First-principles data

PBEsol predicts that rhombohedral TaCoNiSi₃ (R3m) (remark: doubtful: the average over energy may be far from the value at the Fermi level itself, and can even change the other way) has a density of states within about 0.4 eV of the Fermi energy of 0.261 states/eV per atom. r2SCAN predicts that Cd substituting for Zn (next to 4 Ca and 4 La) in CaLa2Zn3 (P4/mmm) (1 in 12) has a density of states within about 0.4 eV of the Fermi energy of 0.760 states/eV per atom. PBEsol predicts that a Pd atom occupying a Ru lattice site (Pd(Ru)) in cubic VMnRuZn (F4̄3m) (site fraction 1/8) (remark: doubtful) has a density of states within about 0.4 eV of the Fermi energy of 0.701 states/eV per atom, a spin polarization near the Fermi level of -60.87 %, a net spin magnetic moment per cell of 13.45 Bohr magnetons and a largest on-site spin moment of 2.341 Bohr magnetons. TM gives a Pb atom occupying an Al lattice site (PbAl) in B2 IrAl (Pm3̄m) (Pb doping level: 12.5%) a density of states within about 0.4 eV of the Fermi energy of 0.568 states/eV per atom.